| compound | symmetry | system | functional | density of states N(E) averaged over approximately E<sub>F</sub> ± 0.4 eV [states/eV per atom] |
|---|---|---|---|---|
| YRu2Zn2C | P4/mmm | neutral Zn interstitial, 24-atom cell | r2SCAN+D3(BJ)-ATM+SOC | 0.371 |
| Al<sub>4</sub>Mo | P1 | silicon dopant on an aluminum site (Si<sub>Al</sub>) (site 2 of 7), 1/24 substitution | HSE06 | 0.187 |